Calculated properties

Si0.5Ge0.5(100)-(2×1), with one H on each dimer atom, then modified (added HCl: 1.6 per nm²), recoil ejection of SiH2 from the surface, kick along the outward normal to the group SiH2 as a whole, which has 1 Si-Si and 1 Si-Ge bonds to the surface and whose Si lies 1.87 Å below the highest atom, 1.22 nm² cell at 0 K, one trajectory after a recoil of 5.673 eV by r2SCAN molecular dynamics → net spin moment inside the atomic spheres of the SiH2 at 8.95 fs 0.00 μB, net spin moment inside the atomic spheres of the SiH2 at 19.46 fs 0.00 μB, net spin moment inside the atomic spheres of the SiH2 at 33.43 fs 0.12 μB, net spin moment inside the atomic spheres of the SiH2 at 52.35 fs 0.09 μB, net spin moment inside the atomic spheres of the SiH2 at 85.35 fs 0.00 μB, net spin moment inside the atomic spheres of the SiH2 at 131.55 fs 0.00 μB